First-principles data

At the GFN1-xTB (tight binding) level, SiGe [Imm2, #44] (under biaxial strain of -2.4% in the (001) plane) shows a strain energy of 10.80 meV/atom and a ⟨σ∥⟩ (tension positive) of -2.962 GPa.